{"compound": "chalcopyrite CuAlS2", "method": "r2SCAN+SOC", "valence-band spin splitting [meV]": 0.00, "magnitude of the conduction-band spin splitting [meV]": 0.00}